Simulation summary

- ordered InP₀.₂As₀.₈ in I-4m2, (001) in-plane biaxial strain of +2.4%: SOGGA11 (remark: without LO-TO splitting) highest optical phonon frequency at Γ 288 cm-1
- β1-Cu₃Al in Fm-3m, under uniaxial strain of +1.5% in the [111] direction, other dimensions fixed: GGA-PBEsol (remark: without LO-TO splitting) highest optical phonon frequency at Γ 296 cm-1
- LiAg₃I₄ in I-42m: PET-OMAD-S (machine-learned potential) (remark: without LO-TO splitting) highest optical phonon frequency at Γ 272 cm-1
- CaPtZn₂ in P4/mmm: r2SCAN meta-GGA (remark: without LO-TO splitting) highest optical phonon frequency at Γ 260 cm-1